DFT results

With r²SCAN+rVV10, we obtain for a free-standing (001) slab of antipolar orthorhombic (Pbca) ZrO2 with 6 cation layers (clean film indexed on a 10.1 × 5.3 × 5.1 Å cell, 1 Ti_Zr per 53 Å² surface supercell, dopants at the slab centre) (remark: not checked against measurements) an average effective coordination number (ECN) of titanium atoms of 6.3, an average bond length d_avg at the Ti site of 2.042 Å, an average net Bader charge per Ti atom of 2.35 e and an average change in bond vectors far from the dopants of 0.01 Å.